formula; symmetry; functional; result; experiment
B₆P; R3̄m, No. 166; PET-OMat-S+D3(BJ) (machine-learned potential); "average κL at 300 K 205.2 W m⁻¹ K⁻¹; lattice thermal conductivity perpendicular to the c axis at 300 K 213.8 W m⁻¹ K⁻¹; κL along the c axis at 300 K 188.1 W m⁻¹ K⁻¹; average lattice thermal conductivity of the isotopically pure crystal at 300 K 232.3 W m⁻¹ K⁻¹"; thermal conductivity = 0.38 W/(cm K) (rhombohedral), thermal conductivity = 38 W/(m K) (polycrystal, 298 K, impure oligocrystalline sample)
GaAl₂SbAs₂; I4̄m2, No. 119; PW91; theoretical band gap 0.90 eV; -